Calculated properties

SrPbSe2 (P4/mmm, #123), Sb dopant on a Pb site (Sb_Pb), on 1 of 8 sublattice sites; HSE06; calculated widest gap near the Fermi level: 1.218 eV; calculated gap between filled and empty levels: 0.000 eV
(11-20)-oriented BaNiCu2 surface (R3m, #160), 10.4 Å thick; LDA; density of states within about 0.2 eV of the Fermi level: 0.547 states/eV per atom
(001)-oriented Pt2Cu surface (Pnma, #62), 8.1 Å thick; HSE06; work function: 5.2 eV
thortveitite-type Ca2As2O7 (C2/m, #12), Ge dopant on an As site (Ge_As), on 1 of 6 sublattice sites; r²SCAN+D3(BJ); calculated widest gap near the Fermi level: 3.250 eV; calculated gap between filled and empty levels: 0.928 eV